## atomic Si adsorbed on Rh(211) precovered with 4.5 Si per nm², 1.78 nm² cell
r2SCAN+rVV10//rev-vdW-DF2 results
remark: the same calculation in rev-vdW-DF2 missed its lab check on clean surfaces; the slab's lower magnetic state isn't used; the clean surface's cell may differ in width
change in adsorption energy from the clean surface (positive if weaker): 0.75 eV